formula & symmetry & method & remark & energy of mixing from RuPtO4 and IrPtO4 in the Cmmm structure [meV/atom] \\
\hline
IrRuPt2O8 & Immm & LDA+SOC & doubtful: it includes the strain energy of another functional's geometry & 1.373 \\